Simulation summary

Q: What does HSE06 give for Cu7Ge [Fm-3m] (remark: without LO-TO splitting)?
A: The ω_max(Γ) is 231 1/cm.

Q: What does PBEsol give for Zn2MgF6 [P-31m] (under an applied pressure of 4 GPa) (remark: without LO-TO splitting)?
A: The ω_max(Γ) is 493 1/cm.

Task: estimate the HSE12 result for TiLi2K2Se4 [C2/m] (remark: without LO-TO splitting).
Answer: ω_max(Γ) 447 1/cm

Task: estimate the r2SCAN result for GaMg3La4 [R-3m] (under an applied pressure of 3 GPa) (remark: without LO-TO splitting).
Answer: ω_max(Γ) 223 1/cm